compound  space group  system  theory  result
trigonal ScIn3N4  P3m1, #156  +1.6% biaxial strain parallel to (0001)  DFT (PBEsol)  strain energy 5.231 meV per atom; average in-plane stress (tensile positive) 3.591 GPa
tetragonal Sr2NbZrO6  P4/mmm, #123  -  SevenNet-0 (machine-learned potential)  lowest q = 0 optical phonon frequency ν_opt (minus sign if imaginary) -38.49 cm⁻¹